{"compound": "Pd5InP", "space_group": "P4/mmm", "method": "DFT (r2SCAN)", "net spin moment [μB/atom]": 0.00}
{"compound": "Nb48BeSi15", "space_group": "P1", "method": "DFT (r2SCAN)", "net spin moment [μB/atom]": 0.00}